Compound, Case, Method, Remark, Binding energy per atom against isolated adatoms (positive if bound) [eV], Energy to detach one atom as an isolated adatom [eV], Energy per atom relative to the bulk metal [eV], Binding energy per atom against free atoms (positive if bound) [eV], Energy to split into adsorbed clusters of 4 and 2 atoms [eV], Energy to split into adsorbed clusters of 3 and 3 atoms [eV]
W_6 cluster on the clean wurtzite ZnO(10-10) surface, "lowest-energy structure found, unreacted with the surface", rev-vdW-DF2, "the same calculation in r2SCAN+rVV10 missed its lab check; a larger cell may hold a lower, longer shape; rests on an intact structure that is metastable against reacting with the surface", 3.33, 4.25, 2.43, 6.30, 4.22, 4.80